{"formula": "LaYAl₂In₂", "sg": "No. 164", "case": "on the lattice of LaYZn2In2", "xc": "DFT (r2SCAN)", "product of resistivity and electron mean free path along the c direction [10⁻¹⁶ Ω m²]": 13.53}
{"formula": "SrTi₂Pt₂", "sg": "No. 139", "case": "on the lattice of SrZr2Pt2", "xc": "DFT (r2SCAN)", "product of resistivity and electron mean free path along the c direction [10⁻¹⁶ Ω m²]": 25.01}
{"formula": "PdCuSb₂", "sg": "No. 164", "xc": "DFT-PBEsol", "product of resistivity and electron mean free path along the c direction [10⁻¹⁶ Ω m²]": 12.83}
{"formula": "BaRu₂GeP", "sg": "No. 107", "xc": "DFT (r2SCAN)", "product of resistivity and electron mean free path along the c direction [10⁻¹⁶ Ω m²]": 16.21}
{"formula": "CaCuSn", "sg": "No. 129", "xc": "DFT (r2SCAN)", "product of resistivity and electron mean free path along the c direction [10⁻¹⁶ Ω m²]": 63.27}
{"formula": "ZrNiAl", "sg": "P63/mmc", "xc": "DFT (r2SCAN)", "product of resistivity and electron mean free path along the c direction [10⁻¹⁶ Ω m²]": 9.215}
{"formula": "Y₂Pt₃Cu", "sg": "No. 166", "xc": "DFT (r2SCAN)", "product of resistivity and electron mean free path along the c direction [10⁻¹⁶ Ω m²]": 9.633}
{"formula": "CaRh₃Sn₂", "sg": "No. 183", "xc": "DFT-PBEsol", "product of resistivity and electron mean free path along the c direction [10⁻¹⁶ Ω m²]": 5.665, "isotropic Poisson ratio (VRH)": 0.276, "speed of sound (longitudinal, polycrystalline) [km/s]": 4.970, "isotropic aggregate VS [km/s]": 2.766, "θD from elastic constants [K]": 340.3}
{"formula": "CaAgGe", "sg": "No. 194", "xc": "DFT-PBEsol", "product of resistivity and electron mean free path along the c direction [10⁻¹⁶ Ω m²]": 7.712, "isotropic Poisson ratio (VRH)": 0.242, "speed of sound (longitudinal, polycrystalline) [km/s]": 4.229, "isotropic aggregate VS [km/s]": 2.467, "θD from elastic constants [K]": 295.6}
{"formula": "Ba₄CuZn", "sg": "No. 123", "case": "on the lattice of Ba4AgZn", "xc": "DFT (r2SCAN)", "product of resistivity and electron mean free path along the c direction [10⁻¹⁶ Ω m²]": 27.34}
{"formula": "niobium monoxide", "sg": "No. 221", "case": "+1% uniaxial strain along [111], other dimensions held", "xc": "DFT (r2SCAN)", "product of resistivity and electron mean free path along the c direction [10⁻¹⁶ Ω m²]": 11.32, "strain energy [meV per atom]": 1.606, "applied uniaxial stress (σ > 0 for tension) [GPa]": 4.101}
{"formula": "YZr₂N₃", "sg": "No. 164", "xc": "DFT (r2SCAN)", "product of resistivity and electron mean free path along the c direction [10⁻¹⁶ Ω m²]": 14.33}
{"formula": "LaAgSb", "sg": "No. 109", "xc": "DFT (r2SCAN)", "product of resistivity and electron mean free path along the c direction [10⁻¹⁶ Ω m²]": 44.56}
{"formula": "Pd2Te", "sg": "P63/mmc", "xc": "DFT-PBEsol", "product of resistivity and electron mean free path along the c direction [10⁻¹⁶ Ω m²]": 8.960}
{"formula": "Mg₂Zn₃Al", "sg": "No. 166", "xc": "DFT (r2SCAN)", "product of resistivity and electron mean free path along the c direction [10⁻¹⁶ Ω m²]": 10.23}
{"formula": "Mg₃CuZn₂", "sg": "No. 123", "xc": "DFT (r2SCAN)", "product of resistivity and electron mean free path along the c direction [10⁻¹⁶ Ω m²]": 9.106}
{"formula": "BaLuPd₂P₂", "sg": "No. 164", "case": "on the lattice of BaLaPd2P2", "xc": "DFT-PBEsol", "product of resistivity and electron mean free path along the c direction [10⁻¹⁶ Ω m²]": 1565}
{"formula": "YAgNiB₂C", "sg": "No. 119", "xc": "DFT (r2SCAN)", "product of resistivity and electron mean free path along the c direction [10⁻¹⁶ Ω m²]": 16.45}
{"formula": "SrAu₂CuSn", "sg": "No. 119", "xc": "DFT-PBEsol", "product of resistivity and electron mean free path along the c direction [10⁻¹⁶ Ω m²]": 18.33}
{"formula": "KIn4", "sg": "I4/mmm", "xc": "DFT-PBEsol", "product of resistivity and electron mean free path along the c direction [10⁻¹⁶ Ω m²]": 51.80}
{"formula": "WNbMoAl", "sg": "No. 99", "case": "on the lattice of TiNbMoAl", "xc": "DFT (r2SCAN)", "product of resistivity and electron mean free path along the c direction [10⁻¹⁶ Ω m²]": 11.85}
{"formula": "SrNiGaGe₂", "sg": "No. 107", "xc": "DFT (r2SCAN)", "product of resistivity and electron mean free path along the c direction [10⁻¹⁶ Ω m²]": 16.41}
{"formula": "Ti₃Rh₂Pt", "sg": "No. 123", "case": "on the lattice of Sc3Rh2Pt", "xc": "DFT (r2SCAN)", "product of resistivity and electron mean free path along the c direction [10⁻¹⁶ Ω m²]": 7.862}
{"formula": "BaRu₂BP", "sg": "No. 107", "xc": "DFT (r2SCAN)", "product of resistivity and electron mean free path along the c direction [10⁻¹⁶ Ω m²]": 59.38}